Simulation summary

r²SCAN+rVV10 run on monoclinic TiRhTe4 [#12] finished: average Bader volume per Rh atom = 17.2 Å³, average Bader volume per Ti atom = 10.8 Å³, average Bader volume per Te atom = 33.0 Å³
r2SCAN run on Sr2Rh3Sb2 [C2/m] finished: ε″ (interband, 0.5 eV) = 45, ε″ (interband, 0.75 eV) = 29, ε″ (interband, 1 eV) = 19, ε″ (interband, 1.25 eV) = 17, ε″ (interband, 1.5 eV) = 17, ε″ (interband, 2 eV) = 13
r2SCAN run on tetragonal AlMn2Si [#139] finished: unscreened free-carrier plasma energy ħω_p = 3.99 eV, minimum unscreened ħω_p over polarizations = 3.62 eV, lowest-energy plasmon = 19.10 eV, solar energy absorption of an opaque layer = 47 %, light transmittance τ_v of a 10 nm layer = 22 %, energy width ΔE of the hyperbolic window = 0.00 eV
r2SCAN run on Ba3Ca2Au3 [Cmcm] finished: average Bader volume per Ba atom = 34.9 Å³, average Bader volume per Ca atom = 17.7 Å³, average Bader volume per Au atom = 46.5 Å³